{"formula": "calcium mercury zinc sulfide (CaHg₂Zn₂S₅)", "sg": "R3m", "xc": "DFT-PBEsol", "calculated E_g [eV]": 0.69}
{"formula": "VMn₃Ge₂C₂", "sg": "P3m1", "xc": "DFT (LDA)", "calculated E_g [eV]": 0.00}
{"formula": "Cs₂HOCl", "sg": "P2₁/m", "xc": "r2SCAN+D3(BJ)-ATM", "calculated E_g [eV]": 4.25}
{"formula": "HfSTe", "sg": "P63mc", "xc": "SCAN+rVV10", "calculated E_g [eV]": 0.00}
{"formula": "Ag4Au4SeS3", "sg": "Cm", "xc": "DFT-HSE06", "calculated E_g [eV]": 1.51}
{"formula": "Ba₄B₂O₆BrCl", "sg": "P3m1", "xc": "DFT-r2SCAN", "calculated E_g [eV]": 3.93}
{"formula": "Cd₅SnS₅Te", "sg": "P3m1", "xc": "TM", "remark": "doubtful: the gap is so narrow that the bands may be crossed or inverted", "calculated E_g [eV]": 0.11}
{"formula": "FeN", "sg": "I4/mmm", "xc": "DFT-HSE06", "calculated E_g [eV]": 0.00}
{"formula": "NiZnGa", "sg": "Imma", "xc": "PBEsol+DMFT", "calculated E_g [eV]": 0.00}
{"formula": "Mn-Rh-Al compound MnRh₂Al₃", "sg": "P4/mmm", "case": "-1.5% biaxial strain in the (001) plane", "xc": "HISS", "calculated E_g [eV]": 0.00}
{"formula": "Li₅NBr₂", "sg": "Immm", "case": "+1.12% shear strain between [010] and [100]", "xc": "rSCAN", "calculated E_g [eV]": 2.65}
{"formula": "Hf-Pb compound HfPb₂", "sg": "Cmcm", "xc": "HSEsol+SOC", "calculated E_g [eV]": 0.00}
{"formula": "Ba2LaTaO6", "sg": "R-3", "xc": "DSH", "calculated E_g [eV]": 6.37}
{"formula": "yttrium silver selenide (YAgSe₂)", "sg": "P3̄m1", "xc": "r2SCANh", "calculated E_g [eV]": 1.79}
{"formula": "double perovskite MgLa₂TiO₆", "xc": "DD-RSH-CAM+SOC", "calculated E_g [eV]": 6.43}
{"formula": "Hf-Ir-Pt-Ni compound HfIrPtNi", "sg": "Pmmm", "xc": "r2SCAN+rVV10", "calculated E_g [eV]": 0.00}
{"formula": "Sn₃TiS₂Se₃", "sg": "P3m1", "xc": "r2SCAN+rVV10", "calculated E_g [eV]": 0.00}
{"formula": "Hf-Pd compound HfPd₂", "sg": "Fddd", "xc": "HSE12", "calculated E_g [eV]": 0.00}
{"formula": "wurtsalt ZnZrN₂", "case": "at 2.5 GPa", "xc": "DFT-HSE06", "calculated E_g [eV]": 3.15}
{"formula": "nickel germanide (NiGe)", "sg": "P4/nmm", "case": "on the lattice of NiSi", "xc": "DFT-PBEsol", "calculated E_g [eV]": 0.00}
{"formula": "Mg₂AsN₃", "sg": "Cmc2₁", "case": "on the lattice of Mg2SbN3", "xc": "M08-SO", "calculated E_g [eV]": 5.58}
{"formula": "Mg4ZnO5", "sg": "I4/m", "xc": "DFT-HSE06", "calculated E_g [eV]": 5.17}
{"formula": "zirconium titanium oxide (ZrTi₅O₂)", "sg": "Imm2", "xc": "DFT-PBEsol", "calculated E_g [eV]": 0.00}
{"formula": "thallium scandium fluoride (TlScF₆)", "sg": "R3̄", "case": "at 15 GPa", "xc": "HISS", "calculated E_g [eV]": 7.42}